DFT results

InHSe$_2$ (space group Cmc2$_1$, #36) | r2SCAN with independent particles and vdW-DF-cx's gap | ε$_∞$ (IPA) 7.72 | polarization anisotropy of the absorption onset 0.37 eV
ilmenite CdSnO3 (space group R-3) | r2SCAN with independent particles and r2SCAN's gap | ε$_∞$ (IPA) 4.33 | polarization anisotropy of the absorption onset 0.16 eV
Hg$_3$BO$_3$ (space group R$\bar{3}$c, #167) | r2SCAN with independent particles and HSE06's gap | ε$_∞$ (IPA) 4.68 | V$_d$ 13.7 | polarization anisotropy of the absorption onset 0.03 eV | absorption coefficient at 589 nm 0.00 per μm
Hg$_2$B$_5$O$_9$Cl·H$_2$O (space group P1, #1), gap: HSE06, wavelength: 532, thickness: 500 | PBEsol with independent particles and HSE06's gap | ε$_∞$ (IPA) 3.44
Rb$_2$Na$_2$BaP$_2$ (space group P2$_1$/m, #11) | r2SCAN+rVV10 with independent particles and HSE06's gap | ε$_∞$ (IPA) 6.76 | polarization anisotropy of the absorption onset 0.09 eV | absorption coefficient at 589 nm 25.45 per μm
OsAl$_2$ (space group I4/mmm, #139), gap: HSE06, wavelength: 589, thickness: 500 | r2SCAN with independent particles and HSE06's gap | ε$_∞$ (IPA) 13.72
Li$_4$CdP$_2$ (space group R3m, #160) | r2SCAN+rVV10 with independent particles and r2SCAN+rVV10's gap | ε$_∞$ (IPA) 8.65 | polarization anisotropy of the absorption onset 0.14 eV
NbSBr$_3$ (space group P6$_3$/m, #176) | an independent-particle absorption spectrum (r2SCAN+D4, shifted to HSE06's gap) | ε$_∞$ (IPA) 6.08 | polarization anisotropy of the absorption onset 0.11 eV | calculated absorption onset relative to the band gap 0.15 eV
BS2 (space group P21/c) | r2SCAN with independent particles and HSE06's gap | ε$_∞$ (IPA) 4.33 | V$_d$ 15.2 | polarization anisotropy of the absorption onset 0.53 eV | absorption coefficient at 589 nm 0.00 per μm
Cs$_2$Ag$_3$I$_7$ (space group Pm, #6) | r2SCAN+rVV10 with independent particles and HSE06's gap | ε$_∞$ (IPA) 4.97 | polarization anisotropy of the absorption onset 1.05 eV | photovoltaic efficiency limit for an absorber thickness of 500 nm 17.0 % | absorption coefficient at 589 nm 0.65 per μm
vacancy-ordered double perovskite rubidium hexaiodoplatinate(IV) | r2SCAN+rVV10 with independent particles and r2SCAN+rVV10's gap | ε$_∞$ (IPA) 6.70 | polarization anisotropy of the absorption onset 0.00 eV
Cu$_2$Ga$_3$Se$_4$Br$_3$ (space group Pm, #6), gap: HSE06, wavelength: 589, thickness: 500 | r2SCAN+D4 with independent particles and HSE06's gap | ε$_∞$ (IPA) 5.12